crystal; symmetry; method; result
rhombohedral Ag3PuCl6; R-3; r²SCAN+U; saturation magnetization 0.22 T
rhombohedral Sr14Al8Bi3; R-3; r2SCAN meta-GGA; "saturation magnetization 0.007 T; degree of spin polarisation at the Fermi energy 16 %"
Cs5AmO6; C2/m; r2SCAN meta-GGA; saturation magnetization 0.083 T
monoclinic Tl3CuCd2F9; C2/m; r2SCAN meta-GGA; saturation magnetization 0.049 T
cubic Mn3IrGe; P213; r2SCAN meta-GGA; "saturation magnetization 0.56 T; degree of spin polarisation at the Fermi energy -15 %"
LiAgMnCl6; P-31c; r²SCAN+U; saturation magnetization 0.18 T
orthorhombic TlPb2PuCl8; Pmmm; r²SCAN+rVV10; saturation magnetization 0.17 T
L21 Rh2MnSb; -; r2SCAN meta-GGA; "saturation magnetization 1.04 T; degree of spin polarisation at the Fermi energy -26 %"